DFT results

[r2SCAN0] stannite-type silver zinc tin sulfide: theoretical band gap = 2.38 eV
[HSE06 hybrid DFT] potassium difluoroiodate (KIO2F2) (Pca21), (100) slab, 12.4 Å film: ionization potential = 7.09 eV
[MS-PBEl] HfTi2Sb (Cmcm): density of states within about 0.2 eV of the Fermi level = 0.760 states/eV per atom
[vdW-DF-cx] Mg2ZrRh (C2/m): density of states within about 0.4 eV of the Fermi level = 0.599 states/eV per atom
[HSE06 hybrid DFT] ScSeCl, neutral Se vacancy in a sheet, 36-atom cell: theoretical widest gap near the Fermi level = 2.146 eV, theoretical gap between filled and empty levels = 0.306 eV, largest spin moment on one atom = 0.000 μB
[TPSS] ordered Sn0.25Ge0.625Si0.125 (P3m1), Sb_Sn (next to 4 Ge), 12.5% Sb: theoretical gap between filled and empty levels = 0.000 eV
[DFT (PBEsol)] Fe4CoPd2Ni (P4mm), (110) surface, 3.7 Å film: mean distance to the nearest neighbour = 2.412 Å, distance between the film's outermost nuclei = 2.017 Å, shortest distance between two atoms = 2.323 Å
[HSE06 hybrid DFT] LaY2ScO6 (Cm), (010) surface, 7.4 Å film: ionization potential = 5.28 eV
[DFT (PBEsol)] BaRh2GaAs (I4mm), Hg_Ga, 1 in 5: substitution energy = 1.11 eV
[HSE12s] In2Ga4N5As (P3), Vac_In^0 (4-fold site), 36-atom cell: theoretical gap between filled and empty levels = 0.832 eV, net spin moment of the cell = 3 μB, largest spin moment on one atom = 0.698 μB
[rVV10] Bi2Te (P-3m1), Mn_Bi (site 2 of 3), 1 in 24 (remark: doubtful): substitution energy = 0.64 eV
[DFT (PBEsol)] Zn4PS2Cl (I4/mmm): density of states within about 0.4 eV of the Fermi level = 0.189 states/eV per atom
[SOGGA] Ta2Al3, (100) film, about 9 Å thick, with Ru for the outermost Al: work function = 4.17 eV
[optB86b-vdW] WOBr2I2 (C2/m): density of states within about 0.4 eV of the Fermi level = 0.299 states/eV per atom
[r2SCAN meta-GGA] WMoS3Se, As substituting for S (site 2 of 3) in a sheet, 16.7% As: height between the outermost atoms = 3.484 Å, mean distance from the doped site to its 3 nearest neighbours = 2.565 Å, change in area per atom = 1.144 %
[DFT (PBEsol)] Pt3Ag3Te8 (R-3m), I_Te (next to 1 Ag and 3 Pt), 1 in 16: density of states within about 0.4 eV of the Fermi level = 0.551 states/eV per atom
[PET-OMat-S (machine-learned potential)] RhPtGe2 (Pmn21) (remark: without LO-TO splitting): highest zone-center phonon frequency = 254 cm⁻¹
[r2SCAN meta-GGA] NaInGe2O6 (C2/c), Na_In^0, 40-atom cell: net spin moment of the cell = 2 μB, largest spin moment on one atom = 0.681 μB
[r2SCAN+rVV10] LiNiSO4F (P-1), Mn substituting for Li, 1 in 4 (remark: doubtful: the moment doesn't fit the electron count, so bands are partly filled on this k-mesh): net spin moment of the cell = 5.032 μB, largest spin moment on one atom = 4.298 μB
[HSE06 hybrid DFT] AgGa2Se4 (P-42m), Cd_Ag, 1 in 4 (remark: doubtful: it includes the strain energy of another functional's geometry): substitution energy = -1.53 eV
[DFT (PBEsol)] Mg2Cd3HgTe6 (P3m1), Vac_Mg^0 (site 2 of 2), 36-atom cell: theoretical gap between filled and empty levels = 0.000 eV
[DFT (PBEsol)] YSeF (P21/m): theoretical widest gap near the Fermi level = 2.030 eV, theoretical gap between filled and empty levels = 2.030 eV
[DFT-LDA] CaPdO3 (P6322): formation energy = -1.86 eV per atom
[Hartree-Fock] Ca2C3 (Pnnm): shear modulus (Hill average) = 21.22 GPa, Young's modulus (Hill average) = 57.10 GPa, highest zone-centre vibration of the computed cell = 1730 cm⁻¹, Poisson's ratio (Hill average) = 0.345, longitudinal speed of sound in a polycrystal = 6.588 km/s, transverse speed of sound in a polycrystal = 3.201 km/s